Computed values

Crystal	Symmetry	Case	Method	Result
Ni3Pd2	R-3m	-	r²SCAN	crystallographic density Dx 10.23 g/cm3; E_coh 4.37 eV atom⁻¹; Fermi-level density of states 0.703 per eV per atom
thallium molybdenum selenide (Tl2MoSe4)	C2	-	r²SCAN	crystallographic density Dx 7.14 g/cm3; energy relative to competing phases 20 meV per atom; E_coh 3.36 eV atom⁻¹
strontium hafnium tin sulfide (SrHfSnS5)	P2_12_12_1	-	r²SCAN	volume per atom 25.6 A^3/atom
yttrium vanadium iodide (YVI5)	P-3	-	r²SCAN+U+rVV10	volume per atom 37.6 A^3/atom
Fr2SrCdAt6	P21/c	(11-1) surface	r²SCAN+rVV10	surface energy σ 0.21 J m-2
Sr2Ge2Si	P4_12_12	-	r²SCAN	volume per atom 27.9 A^3/atom
Bi2TaO5	P2/c	-	r²SCAN+rVV10	crystallographic density Dx 9.32 g/cm3; energy relative to competing phases 40 meV per atom; E_coh 5.56 eV atom⁻¹; Fermi-level density of states 0.03 per eV per atom
manganese silver germanide (Mn5AgGe4)	P-3	-	r²SCAN	crystallographic density Dx 7.37 g/cm3; energy relative to competing phases 59 meV per atom; E_coh 3.55 eV atom⁻¹; Fermi-level density of states 0.39 per eV per atom
Zr3BN5	C2/m	-	r²SCAN	enthalpy of formation -1.63 eV atom⁻¹
NaHg4SbTe3	P-43m	-	r²SCAN	enthalpy of formation -0.27 eV atom⁻¹
cobalt zirconium tantalum nitride (Co2Zr2TaN5)	P2_1/m	-	r²SCAN	crystallographic density Dx 8.37 g/cm3; energy relative to competing phases 80 meV per atom; E_coh 6.38 eV atom⁻¹; Fermi-level density of states 0.22 per eV per atom
scandium vanadium telluride (Sc2VTe4)	Cm	-	HSE	calculated minimum direct energy gap 0.95 eV; calculated energy gap including spin-orbit interaction 0.63 eV